Simulation summary

Task: estimate the PBEsol result for the (001) surface plane of Ag3Te2 (silver telluride) (P-42_1m, No. 113) (15.4 Å slab).
Answer: surface energy 0.30 J/m²

Task: estimate the LDA result for Cd2Zn3STe4 (11-20) (R3m, No. 160) (8.6 Å slab).
Answer: electron affinity 3.99 eV

Q: What does SCAN+rVV10 give for Co substituting for Pd (site 1 of 4) in Pd13Al9 (P-3m1) (1 in 26) (remark: doubtful: it includes the strain energy of another functional's geometry)?
A: The substitution energy is 1.37 eV.

Q: What does HSE06 give for ZrPtPd4 (F-43m)?
A: The highest zone-centre vibration of the computed cell is 351.4 cm⁻¹, the Poisson's ratio (Hill average) is 0.346, the longitudinal speed of sound in a polycrystal is 4.775 km/s, the transverse speed of sound in a polycrystal is 2.317 km/s and the elastic Debye temperature is 307.1 K.

Q: What does HISS give for a neutral Ni-site vacancy in Sr3Ni4Sb4 (strontium nickel antimonide) (I-42m, No. 121) (supercell of 33 atoms)?
A: The density of states within about 0.4 eV of the Fermi level is 0.347 states/eV per atom.

Task: estimate the mBEEF result for a 2D form of CdSn2S3 (cadmium tin sulfide) (Imm2, No. 44) (number of layers: 2).
Answer: ionization energy 4.71 eV

Task: estimate the PBEsol result for a neutral Ge self-interstitial in Hf3Ge (hafnium germanide) (P1, No. 1) (32-atom host supercell, Ge-rich regime).
Answer: formation energy 1.03 eV

Task: estimate the MACE-MPA-0 (machine-learned potential) result for NbMnRuGa (F-43m).
Answer: volume 14.5 Å³ per atom

Task: estimate the r2SCAN+D3(BJ)-ATM result for a neutral Se-site vacancy (next to 2 Hf and 1 Zr) in HfZrSe3Te (C2/m, No. 12) (36-atom supercell, referenced to the pure elements).
Answer: formation energy 3.37 eV

Q: What does MACE-MPA-0 (machine-learned potential) give for intermetallic Ta7Cr6 (R-3m, No. 166)?
A: The elastic constant C44 is 51.48 GPa, the Poisson's ratio (Hill average) is 0.377, the longitudinal speed of sound in a polycrystal is 4.706 km/s, the transverse speed of sound in a polycrystal is 2.089 km/s and the elastic Debye temperature is 283.0 K.

Task: estimate the r2SCAN+D3(BJ) result for Ti2NbTe6 (C2/m).
Answer: density 6.348 g/cm³, mean distance to the nearest neighbour 2.764 Å, lattice constant a 17.51 Å, lattice constant b 3.727 Å, lattice constant c 8.155 Å and β of the conventional cell 110.2 °

Task: estimate the r2SCAN+SOC result for a neutral Ga-site vacancy (site 2 of 2) in InGa3N2As2 (Cmm2, No. 35) (supercell of 32 atoms).
Answer: density of states within about 0.4 eV of the Fermi level 0.174 states/eV per atom